Simulation summary

With GGA-PBEsol, we obtain for Y3Ge2F in P-4m2 an energy of formation of -1.3 eV per atom.
With EAM (force field), we obtain for CoPtNi4Cu2 intermetallic in P3m1 (1/1 superlattice) a shear modulus (Hill average) of 59.13 GPa, a Young's modulus (Hill average) of 157.0 GPa, an elastic constant C11 of 256.1 GPa, an elastic constant C12 of 138.1 GPa, an elastic constant C13 of 85.00 GPa and an elastic constant C33 of 245.5 GPa.